First-principles data

Calculations on orthorhombic Ni$_2$CoRu$_3$ (space group Pmmm, orthorhombic) with optPBE-vdW yield a volume of 12.5 Å³ per atom.